Computed values

Formula	Space group	Functional	Remark	E_form [eV per atom]
Ir4Sb3AsS4	R3	r2SCAN meta-GGA	-	-0.61
La3Al3TlSn2	Cm	optB88-vdW	doubtful: it includes the strain energy of another functional's geometry	-0.52